With DFT-HSE06, we obtain for interstitial H near the interface of Hf0.5Zr0.5O2/SiO2 on Si(001) (4.8 Å into the amorphous Hf0.5Zr0.5O2 from interface 2, the first interface of SiO2 with Hf0.5Zr0.5O2, bonded to 1 O at charge +1, bonded to 1 Hf + 2 Zr at charge -1) (remark: one site in one model; the H stays a proton, with its electrons on the stack's own atoms; this method missed its lab check) an isotropic hyperfine coupling constant A_iso of the 91Zr nucleus with the most spin density, charge state 0 of -104.7 MHz.
With DFT-HSE06, we obtain for near-interface oxygen vacancy in a-ZrO2/a-Al2O3 (within a-ZrO2, 3.1 Å beyond interface 2, first shell of 2 Zr) (remark: one site in one model; this method missed its lab check) an isotropic hyperfine coupling constant A_iso of the 91Zr nucleus with the most spin density, charge state +1 of -121.4 MHz.
With DFT-HSE06, we obtain for an O vacancy with added 2 H near the interface of orthorhombic Hf0.5Zr0.5O2(100) on amorphous SiO2 (0.3 Å into the orthorhombic Hf0.5Zr0.5O2 from interface 1) (remark: one site in one model; the passivant doesn't stay bonded at the defect; this method missed its lab check) an isotropic hyperfine coupling constant A_iso of the 91Zr nucleus with the most spin density, charge state +3 of 23.6 MHz.